DFT results

[DFT-PBEsol] KRbAs₂F₁₂ [P1̄], biaxially strained by +1.6% in the (001) plane, cell otherwise fixed: average distance from each atom to its closest neighbor = 1.908 Å, shortest bond length from As to its first coordination sphere = 1.752 Å, longest center-to-vertex distance in the As coordination polyhedron = 1.756 Å
[DFT-PBE] L12 Pt₃Pd, sheared by +3.6% between the [110] and [001] axes: average distance from each atom to its closest neighbor = 2.763 Å, shortest bond length from Pt to its first coordination sphere = 2.763 Å, longest center-to-vertex distance in the Pt coordination polyhedron = 2.834 Å